DFT results

Q: What does r2SCAN meta-GGA give for Al1 Ba1 Ir1 Zn2 [P4/mmm]?
A: The avg. Bader charge (Ba) is 1.23 e, the avg. Bader charge (Ir) is -2.74 e, the avg. Bader charge (Zn) is 0.05 e and the avg. Bader charge (Al) is 1.41 e.

Q: What does r²SCAN+rVV10 give for K3AlSe3 [P21/c]?
A: The E_above_hull is 0.0 meV atom⁻¹, the crystal binding energy relative to isolated atoms is 3.48 eV atom⁻¹ and the density is 2.99 g cm⁻³.